YScGa2N4 (space group P4mm) by r2SCAN+D3(BJ)-ATM => E_form -1.09 eV atom⁻¹
Ti2SnS5Te (space group P1) by rVV10 => E_form -0.96 eV atom⁻¹
Pd5Hf (space group Cmmm) by r2SCAN+rVV10 => E_form -0.65 eV atom⁻¹
B5P3Sb2 (space group R3m) by PBEsol => E_form 0.04 eV atom⁻¹